Computed values

Formula & Symmetry & Case & Method & Remark & Result \\
\hline
SrFeGe2O6 & C2/c & - & PBE+U & - & largest on-site spin moment 3.760 Bohr magnetons \\
zinc-blende GaSb & F-43m & +1% biaxial strain in the (001) plane & SevenNet-0 (machine-learned potential) & - & E$_{strain}$ 1.001 meV/atom; mean in-plane stress (negative in compression) 0.530 GPa \\
WNbTe4 & #31 & +2.4% biaxial strain in the (100) plane & PBE+D3(BJ) & - & mean density of states in a window of roughly ±0.4 eV centred on E$_F$ 0.402 states/eV per atom; mean in-plane stress (negative in compression) 2.463 GPa \\
TaMo$_3$S$_8$ & P$\bar{6}$m2 & - & GFN1-xTB (tight binding) & doubtful: it relaxed to a cell whose proportions differ from the given one's by over 8% & mean density of states in a window of roughly ±0.4 eV centred on E$_F$ 0.215 states/eV per atom \\
BaCa$_2$MnAs$_3$ & Pnma & - & PBE & - & cell parameter a 13.28 Å; b 4.290 Å; unit-cell parameter c 13.72 Å \\
wurtzite MgO & - & under uniaxial strain of +1.6% in the [0001] direction & PBE & - & E$_{strain}$ 0.665 meV/atom; uniaxial stress (tension positive) 1.185 GPa \\
SrCaPt$_3$O$_8$ & R3m & - & PBE+rVV10L & - & calculated lowest direct bandgap 0.931 eV \\
ordered Ba$_{0.5}$Sr$_{0.5}$Hf$_{0.5}$Ti$_{0.5}$O$_3$ & Cm & under uniaxial strain of -2% in the [001] direction & r2SCAN & - & cell volume per atom 13 Å³/atom \\